A Cl atom (bonded to Si of the surface) of reacted BCl3 (split into CH3BCl2 (with CH3 from the slab, with no bond to the surface) and Cl (on Si)) on low-cristobalite SiO₂ (101) facet carrying trimethylsilyloxy groups at 2.4/nm² and OH at 2.4/nm² (surface coverage 0.61 nm⁻²) was studied in r2SCAN ΔSCF on r2SCAN+rVV10 geometries (remark: its lab check passed, but had no case like this; one of several forms of this termination; other products may be lower), where its Cl 2p3/2 core ionization energy (relative to the vacuum level of the surface with no adsorbate, calibrated using one experimental peak) equals 204.44 eV.